Calculated properties

the aqueous equilibrium [Sn(H2O)5]²⁺ + C6H5O7³⁻ ⇌ [Sn(C6H5O7)(H2O)]⁻ + 4 H2O, ligand, in any protonation state: citrate | ωB97M-V/SMD//B3LYP-D4 with 12 explicit outer waters (remark: this method missed its lab check; the method's mean absolute error on like measurements is 1.8 log units) | lg K for complex formation at 25 °C 10.6 | standard reaction Gibbs energy at 25 °C -60.3 kJ mol⁻¹
Ru (P63/mmc), B trapped at a vacancy, B next to 8 Ru | r2SCAN+rVV10 on rescaled r2SCAN geometries (remark: not checked against measurements) | binding energy of interstitial boron to the vacancy excluding ZPE (positive for attraction) 1.94 eV | B–vacancy binding energy (relative to interstitial B, positive for attraction, with r2SCAN ZPE correction) 2.02 eV
theta-Al$_{2}$O$_{3}$, point defect Vac$_{Al}$, charge -1, spin 1, on the Al site with 4 O at a mean 1.77 Å, about C2h symmetry, nucleus: Al with 6 O at 1.85 to 2.02 Å, 1.89 Å from the atom with the most spin, mean of 4 alike | r2SCAN on HSE06 geometries | ²⁷Al quadrupolar coupling constant 3.19 MHz | Voronoi spin population of the atom -0.006 electrons
MeOH adsorbed on bare β-Ga2O3(010), molecularly adsorbed at 0.73 per nm² | r2SCAN+rVV10 (remark: the surface is metastable, as it has a lower form) | E$_{def}$(surface) 0.32 eV | ΔE$_{def}$ of the adsorbate 0.19 eV | E$_{int}$ between the deformed adsorbate and surface -2.42 eV | non-local van der Waals contribution to the adsorption energy -0.19 eV | zero-point energy change upon adsorption (ΔZPE) 0.05 eV | highest-frequency harmonic mode of the adsorbate 3140 cm-1
the gas-phase reaction LaFCl2 → LaCl2 + F | ωB97M(2)//PBE0-D3(BJ) (remark: not checked against measurements) | bond dissociation enthalpy at 298 K 658.3 kJ mol⁻¹
one Ti atom on free-standing monolayer GaS with one S vacancy in the upper face, where it lands from above | r2SCAN+rVV10 | q$_{Bader}$(Ti) 1.13 e | site-projected moment of Ti (Hirshfeld scheme) 1.70 μ_B | N↑ − N↓ 2 μ_B | shortest Ti-S distance 2.54 Å | shortest Ti-Ga distance 2.55 Å
As$_{2}$Se$_{3}$ (C2/m), point defect Ge$_{As}$, 4i lattice site bonded to 6 Se, mean bond length 2.68 Å, formation energies referenced to the elements in their standard phases | rev-vdW-DF2 with HSE06 band edges (remark: not checked against measurements) | energy of defect formation with the Fermi level at the gap centre 0.02 eV | equilibrium charge state for a mid-gap Fermi level -1 e
the transition state in the aqueous oxidation of the Si-Si bond of Si(SiH3)2(OH)-SiH3 (a cluster model of silicon) by H2O2 with H3O⁺, 3 further explicit waters, etchant at 1 mol/L, its parts already together, one-step oxidation; at this point: 2 Si-O bonds form, Si-Si breaks, O-O breaks and 3 H transfers | ωB97M-V/SMD//B3LYP-D4 | Si-Si WBO (bond to leaving group) 0.76 | intrinsic atomic orbital (IAO) charge on the Si center 0.57 e | intrinsic atomic orbital (IAO) charge of the departing silicon 0.43 e | WBI(Si–O, forming) 0.20
the reaction Ru(dmbd)(CO)2* → Ru(dmbd)(CO)* + CO* on Al-terminated RuAl(100), dmbd: 2,3-dimethylbutadiene | harmonic transition-state theory on RPBE//rev-vdW-DF2 | log10(k$_{f}$/s⁻¹) at 200 °C 4.0 | log10(k$_{f}$/s⁻¹) at 300 °C 5.2 | log10(k$_{f}$/s⁻¹) at 400 °C 6.2 | log10 of the reverse rate coefficient in s⁻¹ per surface site at 300 °C, for unit coverages of the reacting species 2.0
underdense amorphous InGaZnO$_{4}$ of density 4.75 g/cm³, O atom (bonded to 2 In and 1 Ga; 2.75 Å from the defect) at interstitial H (charge -1; as H on metal; nearest metals Ga at 1.7 Å, Zn at 1.7 Å, Zn at 3.4 Å, In at 3.6 Å and Zn at 3.6 Å) | r²SCAN (remark: not checked against measurements; a learned potential made the glass; usually not the lowest form at this charge; without the cell's charged background, about 0.2 eV higher per unit of positive charge; with the core hole its sign may differ) | initial-state contribution to the O 1s binding energy shift from the average over O atoms in the defect-free film -0.81 eV | initial-state ΔBE(O 1s) vs. the same atom without the defect -0.51 eV
Ruddlesden-Popper Ba2TiO4, (001) film at 0% biaxial strain, space group I4/mmm, the ideal Ruddlesden-Popper cell's axes a ≤ b, single domain at 0 K and fixed strain | LDA (remark: the same calculation in r2SCAN+rVV10 missed its lab check; functionals disagree on whether it's polar) | effective out-of-plane k value over ±1 MV/cm 19.8 | field-induced polarization perpendicular to the film at 1 MV/cm 1.67 μC/cm2 | out-of-plane energy storage density at 1 MV/cm 0.82 J/cm³
clean TiN (100) facet, inhibitor layer of HCOOH (bound by HCOOH → CHO2* + ½ H2), simulation cell cross-section 1.78 nm² | optB88-vdW//r2SCAN+rVV10 (remark: r2SCAN+rVV10 missed its lab check on layers' densities and losses; its electronic state is in doubt) | reaction energy per added molecule from 3.9 to 4.5 per nm² -2.37 eV | reaction energy per added molecule from 4.5 to 5 per nm² -2.36 eV | reaction energy per added molecule from 5 to 5.6 per nm² -2.25 eV | reaction energy per added molecule from 5.6 to 6.2 per nm² -0.18 eV
methylated amorphous SiO2 (a model of SiOCH), with 2.8 Si-CH3 and 1.4 OH per nm², reaction O-H* + SiH2I2 → O-SiH2I* + HI, 1.45 nm² cell, gas at 10 Pa | transition-state theory on ωB97M-V//r2SCAN+rVV10 (remark: r2SCAN+rVV10 missed its lab check on sticking probabilities; one patch of a glass that a learned potential made; the slab may have a lower form) | log10 of the net turnover frequency in s⁻¹ at 150 °C, neglecting competing reactions -6.0 | log10 of the net turnover frequency in s⁻¹ at 250 °C, neglecting competing reactions -5.2 | log10 of the net turnover frequency in s⁻¹ at 350 °C, neglecting competing reactions -4.7 | log10 of the net turnover frequency in s⁻¹ at 450 °C, neglecting competing reactions -4.2
pristine Cu(111), surface Cu atom (bonded to 9 Cu, and to 2 C of the adsorbate; level with the adsorbate-free surface's top heavy atom) beside intact adsorbed hexafluorobutadiene, adsorbed at a surface density of 1.14 × 10¹⁴ per cm² | PBEsol ΔSCF on r2SCAN+rVV10 geometries (remark: its lab check passed, but had no case like this) | copper 2p3/2 electron binding energy below the Fermi level after calibration against a single experimental peak 932.70 eV | XPS chemical shift of Cu 2p3/2 from the substrate component -0.12 eV
Si(001)-(2×1)-H surface with the in-plane lattice strained −3.0% from its unstrained value, reaction Si3H8(g) + H* → SiH3* + Si2H6(g) (exchange with a surface group; the molecule's Si atom gives one of its own H atoms to the leaving group, and takes the surface's) at a surface Si atom, periodic surface cell, 2.22 nm² | ωB97M-V//r2SCAN+rVV10 with a CCSD(T) cluster correction (remark: not checked against measurements) | adsorption energy prior to reaction, negative for binding -0.53 eV | reaction energy ΔE, separated reactants → separated products -0.28 eV | energy of the adsorbed products relative to the separated reactants, before desorption -0.67 eV | desorption energy of the gas-phase product 0.39 eV
pristine Al(111), O atom (in CO; bonded to C) of the adsorbed product of the step Mo(CO)6 → Mo(CO)5* + CO*, adsorbed at a surface density of 0.91 × 10¹⁴ per cm² | PBEsol ΔSCF on r2SCAN+rVV10 geometries (remark: its lab check passed, but had no case like this; the product may have lower forms) | oxygen 1s electron binding energy below the Fermi level after calibration against a single experimental peak 532.66 eV